Rh(CH3)(PF3)2* + H* -> Rh(PF3)2* + CH4* on Rh (211) | RPBE//rev-vdW-DF2 (remark: this method puts whole depositions too far uphill) | energy change of the surface reaction, each species adsorbed on its own: -0.96 eV
Au adatom on a free-standing 1T-ZrS2 monolayer containing a single top-layer S vacancy, at the transition state for passing through | r²SCAN+rVV10 (remark: the spin state depends on the k-mesh) | Au magnetic moment (Hirshfeld): 0.02 Bohr magnetons | total spin moment of the cell: 1 Bohr magnetons
the gas-phase dissociative electron attachment e⁻ + AlMe2(GeH3) → AlMe2⁻ + GeH3 | ωB97M-V//ωB97X-D3(BJ) (remark: not checked against measurements) | minimum energy thermochemically required for the reaction at 0 K: 2.09 eV
gaseous AlMe2(NH2), name: amidodimethylaluminium | B2GP-PLYP-D3(BJ)//ωB97X-D3(BJ) (remark: not checked against measurements) | AIE: 8.95 eV
gas-phase reaction GeMe(OH)3 → Ge(OH)3 + Me | ωB97M-V//PBE0-D3(BJ) | BDE at 298 K: 341.4 kJ mol⁻¹ | ΔG (298 K, 1 bar): 292 kJ mol⁻¹ | ΔG (500 K, 1 bar): 258 kJ mol⁻¹ | ΔG (700 K, 1 bar): 224 kJ mol⁻¹
4H-silicon carbide, complex formed by fluorine incorporated on the carbon sublattice and a silicon-site vacancy, 4H polytype, charge -2, spin 1/2, on the hexagonal site of Si and the quasi-cubic site of C, about C1 symmetry, nucleus: C with 3 Si at 1.78 to 1.79 Å, 3.35 Å from the atom with the most spin | r²SCAN on HSE06 geometries | integrated spin magnetization in the atom's Voronoi volume: 0.069 electrons
amorphous In-Ga mixed oxide with a molar In-to-Ga ratio of 1:1, O atom (bonded to 3 In and 1 Ga at 1.84 to 2.37 Å), defect-free, quenched sample 4 | r²SCAN with semicore states (remark: such values missed their lab check; a learned potential made the glass) | ¹⁷O quadrupole coupling C_Q (eQV_zz/h): -2.47 MHz
Si(100)-(2×1) with two H atoms per dimer, one at each end, C atom (in C4F5; bonded to 2 F and C; 2.6 Å above the adsorbate-free surface's top heavy atom) of reacted hexafluorobutadiene (split into C4F5 (on Si) and F (on Si)), coverage 0.85 per nm² | PBEsol ΔSCF on r²SCAN+rVV10 geometries (remark: its lab check passed, but had no case like this; other products may be lower; less sure, as electrons probably drifted into a level that the hole pulls down) | C 1s core-level binding energy (CLBE, from the surface's pre-adsorption vacuum level, aligned to one measured peak): 293.58 eV
gas-phase dissociative electron attachment e⁻ + HMe-amd → CH3NHCNCH3 + CH3⁻, parent molecule: N,N'-dimethylacetamidine | ωB97M-V//ωB97X-D3(BJ) (remark: not checked against measurements) | minimum energy thermochemically required for the reaction at 0 K: 3.77 eV
gas-phase dissociative electron attachment e⁻ + InF3(SMe2) → InF2(SMe2) + F⁻ | r²SCAN-D4//ωB97X-D3(BJ) (remark: not checked against measurements) | minimum energy thermochemically required for the reaction at 0 K: 1.34 eV
CCC adsorbed on Si-terminated TaSi2(10-12) | optB88-vdW//rev-vdW-DF2 (remark: the same calculation in rev-vdW-DF2 missed its lab check; the surface itself rearranges) | formation energy (reference species: CH4(g), H2(g)): 4.22 eV
orthorhombic rhodium silicide (No. 62), silicon interstitial, in an open site, not as a dumbbell, lowest such form found | PBEsol + dilute-defect thermodynamics with r²SCAN vibrations (remark: not checked against measurements) | log₁₀ of the thermal-equilibrium defect concentration per lattice site at 400 °C at exact stoichiometry: -21.0 | log₁₀ of the thermal-equilibrium defect concentration per lattice site at 400 °C for an 0.2 at.% Rh excess: -30.1 | log₁₀ of the thermal-equilibrium defect concentration per lattice site at 400 °C for an 0.2 at.% Si excess: -12.1